r2SCAN on HSE06 geometries gives B on Al's site next to a vacancy of N in wurtzite AlN in P63mc (charge 0, spin 1/2, about Cs symmetry, nucleus: Al with 4 N at 1.88 to 1.91 Å, 2.87 Å from the atom with the most spin, mean of 2 alike, the lower in isotropic coupling's size of 2 such) (remark: the isotropic part lacks core polarization) a ²⁷Al Fermi contact coupling A_iso of 14.4 MHz and a ²⁷Al anisotropic hyperfine constant b (A∥ = a + 2b) of 1.74 MHz. r2SCAN on HSE06 geometries predicts that the (C_O + C_O) complex in α-aluminum(III) oxide in R-3c (charge +1, spin 1/2, about C1 symmetry, nucleus: Al with 5 O at 1.86 to 1.98 Å and 1 C at 2.04 Å, 2.04 Å from the atom with the most spin) (remark: the isotropic part lacks core polarization) has a ²⁷Al Fermi contact coupling A_iso of 67.2 MHz and a ²⁷Al anisotropic hyperfine constant b (A∥ = a + 2b) of 5.29 MHz.